According to BEEF-vdW on rev-vdW-DF2 geometries, an ordered monolayer of the thiol C6HF5S (R-SH → RS* + ½ H2, R = pentafluorophenyl) on (111) face of bare nickel (packing density 3.21 molecules/nm², 2 per supercell) (remark: not checked against measurements; uncertain by about 0.2 μB) has a change in the ferromagnetic slab's spin moment on coating of -0.6 μB per molecule.